DFT results

RPBE//r2SCAN+rVV10 gives a neutral Si atom on Ge's site in biaxially strained (−3.0%) clean Ge(001)-(2×1) (slab model with a 1.20 nm² lateral cell) (remark: r2SCAN+rVV10 missed its lab check) an energy of the atom in the sixth layer relative to the ninth layer of -0.01 eV.
HSE06 on r2SCAN geometries gives an O atom (bonded to 2 In and 2 Ga at 1.86 to 2.34 Å) in amorphous phase of In-Ga-Zn-O with 3:1:2 cation stoichiometry (sample 5, generated by quenching, no defect introduced) (remark: such values missed their lab check; a learned potential made the glass) a NQCC C_Q for ¹⁷O of 3.48 MHz.
r2SCAN+rVV10 predicts that AlCl3 adsorbed on a bare NiSi(010) slab, Pnma convention with the shortest lattice constant along b (not dissociated, surface concentration 0.89E14 cm-2) (remark: not checked against measurements; the thin slab distorts; the surface is metastable, as it has a lower form) has an E(adsorbate/surface) − E(surface) − ½E(Al2Cl6) of -1.53 eV.
r2SCAN on r2SCAN+rVV10 geometries predicts that one He atom in glassy AlN (lowest-energy site in one cell, centered 2.47 Å from the nearest atom of the pristine glass, shortest contact He–Al 2.49 Å) (remark: not checked against measurements; a learned potential made the glass) has a solution energy E_sol (gas-phase reference, negative = bound) of 0.31 eV.
vdW-DF2 gives Sn(NMe2)4 adsorbed on Ru(0001), with a full layer of H in fcc hollows (coverage 0.99 per nm², reacted: split into SnC6H18N3 (on Ru) and C2H7N (with H from the surface, unbound), 1 Sn-N bond opened) (remark: not checked against measurements; other products may be lower) an E_ads for reactive adsorption from the gas phase (negative if exothermic) of -1.95 eV.
r2SCAN predicts that wurtzite GaN with Sc on 41.7% of the cation sites, with the dopants confined to every second basal plane (stress-free, Ga28Sc20N48 cell, uniform polarization reversal through the layered hexagonal structure) has a ½ΔP on switching, c-axis component of 113.5 μC/cm2.
r2SCAN-D4/SMD//B3LYP-D4 gives the aqueous cleavage of the Si-O bond of Si(OSiH3)2(OH)-OSiH3 (a cluster model of SiO2) by acid hydrolysis with H3O⁺ (3 further explicit waters, etchant at 1 mol/L, associative path) (remark: this method missed its lab check; the change with temperature is unreliable; probably too high, as the hydronium must stay beside the bond) a lg(k/s⁻¹) per bond from Eyring theory at 80 °C and c(etchant) = 1 mol/L of -1.5 and a lg(k/s⁻¹) per bond from Eyring theory at 160 °C and c(etchant) = 1 mol/L of -0.8.
transition-state theory on rev-vdW-DF2//r2SCAN+rVV10 gives the reaction O-H* + MoCl5 → O-MoCl4* + HCl at a full inhibitor layer of 1,2,4-triazole (bound by triazole + OH* → C2H2N3* + H2O; 2.7 per nm²), less one molecule per cell, on amorphous Al2O3 surface with an OH density of 7.2 nm⁻² (supercell area 1.11 nm², p_gas = 10 Pa) (remark: not checked against measurements; one patch of a glass that a learned potential made; the slab has a lower form; with estimated vibrations) an Arrhenius E_a of the reaction from the adsorbed state at 400 °C of 0.55 eV, a log10 k_fwd (k_fwd in s⁻¹, adsorbed reactant) at 400 °C of 9.1, a log10(k_−1/s⁻¹) for the reverse step at 400 °C of 8.0 and a log10 of the reaction probability at 400 °C of 0.0.
r2SCAN+rVV10 gives SiH3(NiPr2) adsorbed on the clean C54 TiSi2(001) surface (not dissociated, surface concentration 0.64E14 cm-2) (remark: the thin slab distorts; the surface is metastable, as it has a lower form; a bond of the surface opens) a surface distortion energy of 0.35 eV, a deformation energy of the adsorbate of 1.91 eV, an interaction energy between the distorted adsorbate and distorted surface of -3.80 eV and a nonlocal dispersion component of E_ads of -0.57 eV.
B2GP-PLYP-D3(BJ)//ωB97X-D3(BJ) predicts that gaseous ZrF4(thf) (name: tetrafluoro(tetrahydrofuran)zirconium) (remark: not checked against measurements) has a vertical ionization potential of 11.23 eV and an AIE (cation is a loosely bound fragment complex) of 10.11 eV.
r2SCAN+rVV10 predicts that the reaction C2H5S* → C2H4 + SH* at a full inhibitor layer of ethanethiol (bound by EtSH → C2H5S* + ½ H2; 6.1 per nm²) on bare Cu(111) surface (1.48 nm² of surface per supercell) has a product-state length of the newly formed H–S bond of 1.36 angstrom.
r2SCAN+rVV10 predicts that Pt(MeCp)Me3 adsorbed on hydroxylated rutile SnO2(110), with 4.7 terminal OH and 4.7 bridging OH per nm² (not dissociated, surface concentration 0.78E14 cm-2) (remark: the gap nearly closes, so it's sensitive to the cell and method) has a shortest non-bonded adsorbate H to surface O distance of 2.56 angstrom.